Computed values

WN (10-10)/LaOS (201) interface by r2SCAN+rVV10 (remark: this method failed a lab check: work of separation) → ideal work of separation (W<sub>sep</sub>) 1.22 J/m^2
Sn (100)/AlN (10-10) interface by r2SCAN+rVV10 (remark: this method failed a lab check: work of separation) → ideal work of separation (W<sub>sep</sub>) 1.13 J/m^2
Ag (001)/Ta<sub>2</sub>O<sub>5</sub> (110) stack by r2SCAN+rVV10 (remark: this method failed a lab check: a work of adhesion's change between two substrates) → separation work 0.81 J/m^2, W<sub>ad</sub> (capped at 2γ_metal) 0.81 J/m^2, contact angle θ 112 °
I-42d AgInSe2(110) on F-43m GaSb(110) by r2SCAN+rVV10 → ideal work of adhesion 1.10 J/m^2, shortest interfacial contact distance 2.45 Å, interface dipole 0.34 eV